| Compound | Symmetry | Case | Theory | Remark | M_tot per cell [Bohr magnetons] | Largest on-site spin moment [Bohr magnetons] |
|---|---|---|---|---|---|---|
| ordered Sc0.6Al0.4N | C2/m | neutral vacant aluminum site (Va_{Al}), 30-site supercell | r²SCAN | doubtful: the moment doesn't fit the electron count, so bands are partly filled on this k-mesh | 1.758 | 0.337 |
| ordered Ge0.5Si2.5N4 | Pm | substitutional oxygen on the nitrogen site (O_{N}) (site 3 of 8), site fraction 1/16 | PBE | - | 1 | 0.120 |
| ordered NaLiTe0.5Se0.5 | R3m | substitutional zinc on the sodium site (Zn_{Na}) (next to 6 Li, 1 Se and 3 Te), 12.5% Zn doping | revPBE | doubtful | 0.103 | 0.025 |
| sphalerite (ZnS) | - | substitutional silver on the zinc site (Ag_{Zn}), 25% Ag doping | PBE | doubtful | 0.312 | 0.065 |
| GaAl3As3Bi | R3m | neutral vacant gallium site (Va_{Ga}), 32-site supercell | optB88-vdW | doubtful: the moment doesn't fit the electron count, so bands are partly filled on this k-mesh | 0.713 | 0.072 |
| BiSb3Se3Te3 | Cm | neutral Bi-on-Se antisite (next to 3 Bi and 3 Sb), 30-atom cell | r²SCAN+D3(BJ) | doubtful: the moment doesn't fit the electron count, so bands are partly filled on this k-mesh | 0.556 | 0.071 |
| diamond cubic Si | Fd-3m | Al substituting for Si, 1 in 54 | r²SCAN | doubtful | 0.250 | 0.012 |
| BiSbSeTe2 | Cm | neutral vacant antimony site (Va_{Sb}) (site 1 of 2), 30-site supercell | LDA | doubtful: the moment doesn't fit the electron count, so bands are partly filled on this k-mesh | 0.557 | 0.039 |
| ordered Ge0.25Si0.75O2 | Cmmm | substitutional niobium on the germanium site (Nb_{Ge}), site fraction 1/4 | r²SCAN | - | 1 | 0.464 |
| calcite-type AlBO3 | R-3c | substitutional germanium on the boron site (Ge_{B}), site fraction 1/8 | mBJ | - | 1 | 0.465 |
| BaI2 | P31m | neutral I vacancy (11-fold site), 27-atom cell | PBEsol | doubtful: the moment doesn't fit the electron count, so bands are partly filled on this k-mesh | 0.750 | 0.029 |
| Sb2S3 | C2/m | Pb substituting for Sb (3-fold site), 1 in 12 | r²SCAN+rVV10 | doubtful | 0.483 | 0.041 |
| In3P2As | P3m1 | substitutional germanium on the phosphorus site (Ge_{P}) (site 1 of 2), 25% Ge doping | PBEsol | doubtful | 0.127 | 0.039 |
| In2AlP2Sb | P3m1 | neutral vacant indium site (Va_{In}) (site 1 of 4), 36-site supercell | HSE06 | doubtful | 0.500 | 0.067 |
| InGa3N4 | Amm2 | neutral N vacancy (next to 3 Ga and 1 In), under -0.5% of biaxial strain in the (010) plane ({110} on the underlying cubic axes), 32-atom cell | PBE+D3 | doubtful | 0.329 | 0.055 |
| ordered Hf0.5Zr0.5SiO4 | I-4m2 | substitutional bismuth on the hafnium site (Bi_{Hf}), site fraction 1/4 | r²SCAN | - | 1 | 0.155 |
| CdMgS2 | P3m1 | Mn substituting for Cd, 1 in 9 | PBE | - | 5 | 4.080 |
| Mg2Hg2Se3Te | P3m1 | Bi substituting for Te, 1 in 4 | PBE | doubtful: the moment doesn't fit the electron count, so bands are partly filled on this k-mesh | 0.667 | 0.146 |
| rutile GeO2 | P4_2/mnm | neutral fluorine interstitial defect (F_{i}), 24-site supercell | PBE+D3(BJ) | - | 1 | 0.695 |
| Li4PbSe2I2 | P4/mmm | Sb substituting for Se, 12.5% Sb | PBEsol | - | 1 | 0.186 |
| SnSi9 | Cm | neutral Si vacancy (site 6 of 9), 30-atom cell | r²SCAN | doubtful: the moment doesn't fit the electron count, so bands are partly filled on this k-mesh | 0.667 | 0.087 |
| TiSiO4 | F-43m | neutral vacant silicon site (Va_{Si}), 24-site supercell | PBEsol | - | 4 | 0.710 |
| Ti2NbVO8 | P1 | substitutional lead on the titanium site (Pb_{Ti}) (site 2 of 2), site fraction 1/6 | r²SCAN | - | 4 | 1.177 |
| WVS4 | P-6m2 | substitutional bromine on the sulfur site (Br_{S}) (next to 3 V), 25% Br doping | PBE+D3(BJ) | - | 0.000 | 0.000 |